DFT results

Task: estimate the MACE-MPA-0+D3(BJ) (machine-learned potential) result for HfZr3O8 (space group P-4m2) (+1.5% biaxial strain in the (001) plane).
Answer: average volume per atom 11.7 Å^3/atom

Task: estimate the DFT (PBE) result for Cs2KScI6 (space group Fm-3m).
Answer: average volume per atom 49.6 Å^3/atom